{"formula": "amorphous phase of InGaZnO4 (3 K/ps quench)", "case": "Ga atom (neighbours O at 1.79, 1.80 and 1.87 Å; nearest metal Zn at 2.87 Å; 1.6 Å from the defect) with the most spin in its sphere at an O vacancy (charge +1; the missing O was bonded to 2 In, 1 Ga and 1 Zn; nearest metals Ga at 1.6 Å, Zn at 2.0 Å, In at 2.1 Å, In at 2.5 Å and Zn at 3.3 Å)", "xc": "HSE06 on r²SCAN geometries", "remark": "a learned potential made the glass; this form is never the stable one in HSE06", "local s spin magnetization inside the PAW sphere [electrons]": 0.031, "l = 1 projected spin population in the atom's PAW augmentation sphere [electrons]": 0.074, "d contribution to the atomic spin moment inside the PAW sphere [electrons]": 0.016}